DFT results

4H-SiC, diffusion of the Bi_Si-Vac_Si complex, path: the lowest for long-range travel within one plane, charge +1
functional: DFT (PBEsol)
remark: a rival form or path lies close; the supercell may bias an open shell's anisotropy; not checked against measurements
minimum eigenvalue of ΔPij = Pij(saddle) − ⟨Pij(ground state)⟩, averaged over orientations, P being the elastic dipole tensor (positive for expansion): 3.9 eV
middle eigenvalue of ΔP = P_saddle − ⟨P_ground state⟩, with ⟨ ⟩ the average over orientations (positive for lattice expansion): 8.7 eV
maximum eigenvalue of the elastic dipole difference P_saddle − ⟨Pgs⟩, with ⟨ ⟩ the average over orientations (positive = expansive): 32.5 eV

HfO2 (Pca2_1), diffusion of interstitial tin, path: the lowest for long-range travel along one line, charge +4
functional: HSE06 hybrid DFT
remark: depends on the cell's size; not checked against measurements
minimum eigenvalue of ΔPij = Pij(saddle) − ⟨Pij(ground state)⟩, averaged over orientations, P being the elastic dipole tensor (positive for expansion): -21.9 eV
middle eigenvalue of ΔP = P_saddle − ⟨P_ground state⟩, with ⟨ ⟩ the average over orientations (positive for lattice expansion): -2.6 eV
maximum eigenvalue of the elastic dipole difference P_saddle − ⟨Pgs⟩, with ⟨ ⟩ the average over orientations (positive = expansive): 18.9 eV